Calculated properties

Within WC, the Hf(Ta) defect in hexagonal tantalum diboride (1 out of 8) is found to have a density of electronic states g(E) within roughly 0.4 eV on either side of the Fermi level of 0.306 states/eV per atom.
Within r2SCAN, CoIrSrSi₂ (space group I4̄m2, no. 119) is found to have a unit-cell parameter a of 4.031 Å, a c lattice constant of 10.63 Å, a mass density of 7.597 g cm⁻³, a mean NN distance of 2.511 Å and a minimum interatomic distance of 2.337 Å.
Within r2SCAN+SOC, the (11-20) surface of AuSn2Sb (space group R-3m) (8.4 Å film) is found to have a density of electronic states g(E) within roughly 0.2 eV on either side of the Fermi level of 0.430 states/eV per atom.
The (010) surface of Hf2Co4Ga3 (space group C2/m) (6.4 Å film) was studied in PBEsol, where its density of electronic states g(E) within roughly 0.2 eV on either side of the Fermi level equals 0.837 states/eV per atom and its electron spin polarization in an energy window around EF equals -2.57 %.
A 2D form of V₂ZrHfSe₈ (space group C2/m, no. 12) (1L nanosheet) was studied in r2SCAN, where its work function equals 5.80 eV.
Within r2SCAN, the Pt(Ni) defect (next to 6 Fe, 4 Mn and 4 Ni) in Ni₂Fe₃Mn (space group P4mm, no. 99) (with 25% platinum) (remark: doubtful: it relaxed to a cell whose proportions differ from the given one's by over 8%) is found to have a density of electronic states g(E) within roughly 0.4 eV on either side of the Fermi level of 0.709 states/eV per atom, an electron spin polarization in an energy window around EF of -64.63 %, a M_tot per cell of 28.07 Bohr magnetons and a largest on-site spin moment of 3.746 Bohr magnetons.
Within PET-OMat-S (machine-learned potential), In₄Ag₈Y₃Ce (space group Pm3̄m, no. 221) is found to have a ΔHf of -0.36 eV/atom.
Within SevenNet-0+D3(BJ) (machine-learned potential), the Vac(Se)⁰ defect (site 5 of 7) in Zr₂Hf₂SSe₇ (space group P3m1, no. 156) (pure-element reservoirs, 48-atom supercell) is found to have a defect formation energy of 3.14 eV.